Calculated properties

We ran MACE-MPA-0 (machine-learned potential) on Y3AlTe6 (R-3) and found that its bulk modulus is 34 GPa.
When Ti2MoGe6 (C222) (on the lattice of V2MoGe6) is calculated with DFT (r2SCAN), the bulk modulus is 180 GPa.
When Ta2NbGa2 (P4/mbm) is calculated with DFT (PBEsol), the bulk modulus is 194 GPa.
When Ag3Al5 (Pmmm) is calculated with PET-MAD-S 1.6 (machine-learned potential), the bulk modulus is 92 GPa.
When LuTi3N4 (P6_3/mmc) is calculated with DFT (PBEsol), the bulk modulus is 266 GPa.
We ran PET-OMAD-S+D3(BJ) (machine-learned potential) on HfZrSnS3Se3 (Cm) and found that its bulk modulus is 45 GPa.
We ran DFT-LDA on BaSe (P6_3/mmc) and found that its bulk modulus is 42 GPa. Experiment gives BaSe (Fm-3m) a bulk modulus of 41.5 GPa.
We ran SevenNet-0 (machine-learned potential) on TaCoGe2 (P4/nmm) (fixed HfCoGe2 cell) and found that its bulk modulus is 144 GPa.
When RbTl2TaSe4 (I-42m) is calculated with DFT (PBEsol), the bulk modulus is 20 GPa.
When IrS2 (Pa-3) is calculated with DFT (PBEsol), the bulk modulus is 188 GPa.
We ran DFT (r2SCAN) on BaCuGa2 (Cmcm) and found that its bulk modulus is 52 GPa.
When CoAu2In (Pmmm) is calculated with DFT (PBEsol), the bulk modulus is 147 GPa.
We ran DFT (r2SCAN) on BaPtN (P4_2/mmc) and found that its bulk modulus is 101 GPa.
When Sc3Zn (Pm-3m) is calculated with DFT (r2SCAN), the bulk modulus is 62 GPa.
We ran DFT (PBEsol) on Nb2PtSi2 (Immm) and found that its bulk modulus is 222 GPa.
When RuO4 (I-42m) is calculated with LDA+U, the bulk modulus is 25 GPa.
When La4PTe2Se (P2/m) is calculated with DFT (r2SCAN), the bulk modulus is 64 GPa.
We ran PET-OMat-S (machine-learned potential) on PdAu2In6 (C2/c) and found that its bulk modulus is 59 GPa.
When cubic antiperovskite Sr3SnO is calculated with PET-MAD-S 1.6 (machine-learned potential), the bulk modulus is 50 GPa.
When HfV2C2 (Immm) is calculated with MACE-MPA-0 (machine-learned potential), the bulk modulus is 201 GPa.
When Mn5Fe2Ni3 (P4/mmm) is calculated with PET-OMat-S (machine-learned potential), the bulk modulus is 122 GPa.
We ran DFT (PBEsol) on YScSe (P4/nmm) and found that its bulk modulus is 80 GPa.
We ran PET-OMat-S (machine-learned potential) on Cs3Cl2Br (P-6m2) and found that its bulk modulus is 11 GPa.
When ScAgZn4 (P6_3mc) is calculated with DFT (r2SCAN), the bulk modulus is 95 GPa.
We ran rev-vdW-DF2 on MgC2 (P4_2/mnm) and found that its bulk modulus is 82 GPa.
We ran DFT (r2SCAN) on HfMn2Zn3 (P4/mmm) (remark: not the ground state) and found that its bulk modulus is 97 GPa.
When rock-salt ScP (Fm-3m) is calculated with GAM, the bulk modulus is 92 GPa.
When Mn2InN (P6_3/mmc) is calculated with DFT (PBEsol) (remark: not the ground state), the bulk modulus is 146 GPa.
When Zr4PbC2Se (P-6m2) (fixed Zr4SnC2Se cell) is calculated with MACE-MPA-0 (machine-learned potential), the bulk modulus is 153 GPa.
We ran MACE-MPA-0 (machine-learned potential) on HgMn6Te7 (I-4m2) and found that its bulk modulus is 39 GPa.
When MnPtO4 (C2/m) is calculated with rev-vdW-DF2, the bulk modulus is 70 GPa.
We ran DFT (PBEsol) on CoNi7 (P-6m2) and found that its bulk modulus is 231 GPa.